Computed values

r2SCAN+rVV10 run on B₄AsP₃ (space group P6₃mc), (101̄0) facet finished: ionisation energy = 5.1 eV
r2SCAN run on Sr₃MgZrO₆ (space group R3̄c), (112̄0) facet finished: ionisation energy = 3.7 eV
r2SCAN+rVV10 run on Bi₂AsS₂ (space group C2/m), (201̄) facet finished: ionisation energy = 4.2 eV
r2SCAN run on TlMgI₃ (space group Pnma), (001) facet finished: ionisation energy = 6.1 eV
r2SCAN+rVV10 run on MgZn₂TeSe₂ (space group Cmc2₁), (010) facet finished: ionisation energy = 6.0 eV
r2SCAN run on LiSrCaMg2AlN4 (space group P2/m), (22-1) surface finished: ionisation energy = 3.1 eV
r2SCAN+D3 run on Li₂ZrSnS₄ (space group P2/c), (010) facet finished: ionisation energy = 5.0 eV
r2SCAN+rVV10 run on InGeTe (space group R-3m), (0001) surface finished: ionisation energy = 5.3 eV
r2SCAN run on CsBaSrLaMg₄Be₄Al₈N₁₆ (space group I4̄), (210) facet finished: ionisation energy = 3.4 eV
r2SCAN+rVV10 run on RbTl₃Cl₂F₂ (space group R3̄m), (011̄8) facet finished: ionisation energy = 5.3 eV
r2SCAN+rVV10 run on Ca3V2O8 (space group R-3m), (11-23) surface finished: ionisation energy = 6.6 eV
r2SCAN run on Hf₅Ta₂N₁₀ (space group C2/m), (100) facet finished: ionisation energy = 4.0 eV
r2SCAN run on LiTaO₂ (space group P6₃/mmc), (0001) facet finished: ionisation energy = 1.6 eV
PBEsol run on MgAs₂O₆ (space group P3̄1m), (101̄2) facet finished: ionisation energy = 7.4 eV
r2SCAN+U+rVV10 run on Cu₅O₅N (space group P1̄), (001) facet finished: ionisation energy = 5.1 eV
r2SCAN run on Rb₃AlO₃ (space group P2₁/c), (010) facet finished: ionisation energy = 2.5 eV